compound	case	functional	remark	areal number density of film Sc to electrode Ti contacts [per nm²]	minimum distance between Sc in the film and Ti in the electrode [Å]	average Sc(film)–Ti(electrode) bond length [Å]	areal number density of film Al to electrode Ti contacts [per nm²]	minimum distance between Al in the film and Ti in the electrode [Å]	average Al(film)–Ti(electrode) bond length [Å]
zero-bias junction of w-Al0.67Sc0.33N(0001) with Ti-terminated TiN(111) on both sides	8 cation planes thick, ordered alloy with zigzag chains of the rarer cation, rock-salt TiN strained to fit the film, single domain, with Ga in place of all the outermost cations at its top interface, polarized away from the top interface, at the interface that the polarization points toward	r²SCAN+rVV10	not checked against measurements; the electrode is strained by up to 5.6%; an interface reacted	25.3	2.77	3.69	21.7	3.02	3.04